Computed values

Task: estimate the r²SCAN+rVV10 result for the reaction NH2(surface) + HBr(g) → Br(surface) + NH3(g) on partially Br-exchanged GaN(10-10) (6.1 NH2 per nm² replaced by Br), originally with one NH2 on each top Ga and one H on each top N (surface area of 0.99 nm² per cell) (remark: not checked against measurements).
Answer: mean reaction energy (from zero up to this coverage) -0.88 eV and mean reaction energy (from 4.1 per nm² up to this coverage) -0.49 eV